Calculated properties

PBEsol on r2SCAN geometries run on Al2O3 (amorphous) contacted on both sides by TiN(001), mean line of the regular N atoms inside the electrode in a stack (remark: one small model of the interface; the stack has a lower, rebuilt form) finished: standard deviation over atoms of the initial-state N 1s shift = 0.02 eV